Calculated properties

Si₁₃C (Imm2) / HSE06 (remark: doubtful: it includes the strain energy of another functional's geometry) / ΔE_f 0.10 eV per atom
Cu₂Rh₃ (R3̄m) / r2SCAN+SOC / ΔE_f 0.04 eV per atom
Pt₃PdLa₄Si₄ (Cc) / PBEsol / ΔE_f -1.11 eV per atom
V₂P (Pnma) / OFR2 / ΔE_f -0.81 eV per atom